DFT results

1T-MnSe2 in #164, +1.5% biaxial strain in the (0001) plane | rVV10 | lowest optical phonon at the zone centre (negative if imaginary) 133.0 cm⁻¹